Crystal & Space group & System & Theory & Remark & Result \\
\hline
wurtzite ZnO & P63mc & Mg on Zn's site next to a vacancy of Zn, charge 0, spin 1, about C1 symmetry, nucleus: Zn with 4 O at 1.94 to 2.01 Å, 5.31 Å from the atom with the most spin & HSE06 & - & ⁶⁷Zn electric quadrupole coupling e²qQ/h 17.3 MHz; asymmetry of the EFG tensor 0.44; Voronoi atomic spin population ρ 0.004 electrons; net s-electron spin within the atom's projector augmented-wave sphere -0.004 electrons; net p-electron spin within the atom's projector augmented-wave sphere -0.006 electrons; d-orbital spin population in the atom's PAW sphere 0.015 electrons \\
InGaZnO$_4$ & P2/m, no. 10 & N$_\text{O}$–Zn$_\text{Ga}$ pair, Ga and Zn ordered in rows, charge +1, spin 1/2, on the O site with 2 Ga and 2 Zn at a mean 1.99 Å, about Cs symmetry, nucleus: Zn with 4 O at 1.91 to 2.01 Å, part of the defect, 3.16 Å from the atom with the most spin & PBEsol on HSE06 geometries & this charge is never the stable one & ⁶⁷Zn electric quadrupole coupling e²qQ/h 9.87 MHz; Voronoi atomic spin population ρ 0.000 electrons \\